Simulation summary

Formula  Space group  Case  Functional  Remark  Result
MnCl2(10-14)  -  reaction Mn* + Cl* + iPrOH(g) → Mn(OiPr)* + HCl(g) at a top Mn atom (originally bonded to 5 Cl), 1.58 nm² cell  RPBE//r2SCAN+rVV10  not checked against measurements  ligand uptake energy (negative = exothermic) 1.16 eV
dimolybdenum carbide  Pbcn, no. 60  vacancy-mediated migration of Y, on the Mo site, paired with a V_Mo, axes a < c < b, rich limits from the pure elements or spontaneous vacancy formation, competing phases ignored  PBEsol on r2SCAN geometries  the same calculation in r2SCAN missed its lab check; diffusion in real samples may be far faster  Q with thermal equilibrium vacancies (Mo-rich limit) 5.45 eV; Q with thermal equilibrium vacancies (C-rich limit) 5.14 eV
monoclinic hafnium oxide  P2$_{1}$/c, no. 14  Si at the Hf position neighboring F at the O position, charge 0, spin 1/2, on the O site with 3 Hf at a mean 2.08 Å, about C1 symmetry, nucleus: O with 3 Hf at 2.09 to 2.16 Å, 2.49 Å from the atom with the most spin  hybrid DFT (HSE06)  -  ¹⁷O A-tensor eigenvalue of smallest magnitude -27.8 MHz; ¹⁷O HFC principal value A$_{ii}$ (second largest in magnitude) -27.8 MHz; oxygen-17 hyperfine interaction tensor eigenvalue farthest from zero -42.0 MHz; core spin-polarisation contribution to A$_{iso}$(¹⁷O) 3.16 MHz
MoP  P-6m2  free-standing 0.84 nm thick (10-10) film, 6 atomic layers, unlike faces with the top one P-terminated, with 9.7 O atoms/nm² adsorbed in an ordered layer on the top face, 300 K, current along [0001], by projection on atomic spheres  DFT (r2SCAN)  -  fraction of the ballistic conductance carried by the adsorbed O atoms 1.4 %; G$_{layer}$/G$_{total}$ (ballistic, layer 1 from the top, P) 0.7 %; G$_{layer}$/G$_{total}$ (ballistic, layer 2 from the top, Mo) 19.6 %; G$_{layer}$/G$_{total}$ (ballistic, layer 3 from the top, P) 1.2 %; G$_{layer}$/G$_{total}$ (ballistic, layer 4 from the top, Mo) 17.6 %; G$_{layer}$/G$_{total}$ (ballistic, layer 5 from the top, P) 3.0 %
the gas-phase protolysis Ti(CH3O)3I + CH3OH → Ti(CH3O)4 + HI  -  -  collision-limit rate theory on r2SCAN-D4//ωB97X-D3(BJ)  the same calculation in ωB97M-V missed its lab check on rates; no saddle was found, and the real rate may be far lower; a second search found a slower path, over a saddle  upper bound on log10(k$_{∞}$/cm³ molecule⁻¹ s⁻¹) at 100 °C -13.6; upper bound on log10(k$_{∞}$/cm³ molecule⁻¹ s⁻¹) at 200 °C -12.9; upper bound on log10(k$_{∞}$/cm³ molecule⁻¹ s⁻¹) at 300 °C -12.4; upper bound on log10(k$_{∞}$/cm³ molecule⁻¹ s⁻¹) at 400 °C -12.1
short-circuited TiN(111)/Hf$_{0.5}$Zr$_{0.5}$O$_{2}$(001)/TiN(111) capacitor with a polar Pca2_1 film and Ti-terminated electrodes  -  cation-ordered alloy, 8 cation planes thick, rocksalt TiN coherently strained to the film, sharp interfaces, no domain walls, P with respect to cubic fluorite, oxygen excess of 1/6 per outermost cation at the upper interface, P toward that interface  HSE06 band edges on the r2SCAN+rVV10 line-up  this method missed its lab check; sensitive to spin  electron Schottky barrier height with polarization pointing toward the interface 1.15 eV
low-density a-InGaZnO$_{4}$ (ρ = 5.24 g/cm³)  -  In atom (bonded to 5 O; 3.14 Å from the defect) at an O vacancy with one H 2.1 Å away (charge -1; as H on metal; the missing O was bonded to 2 Ga and 1 Zn; the metals nearest to the vacant site are Ga at 1.4 Å, Ga at 1.4 Å, Zn at 1.9 Å, Ga at 3.8 Å and In at 3.8 Å)  LAK on r2SCAN geometries  such values missed their lab check, which had only other elements; a learned potential made the glass; metals trap two of the electrons, and in HSE06 such forms are almost never as stable as charge +1  C_Q(¹¹⁵In) 167 MHz
Ru(0001) with no preadsorbed species  -  band of the C-C stretch of CH bonded to two C and Ru (mixed with the skeletal bend at Ru bonded to two C and 9 Ru; the 2nd highest in wavenumber of 3 such; one mode per cell) at the reacting site before the step C5H5* → C5H4* + H* (earlier: Cp is adsorbed alone), slab model with a cell area of 1.0 nm²  DFT (PBEsol)  not checked against measurements  infrared intensity I$_{⊥}$ (per cell, field perpendicular to the surface plane) 1.4 km/mol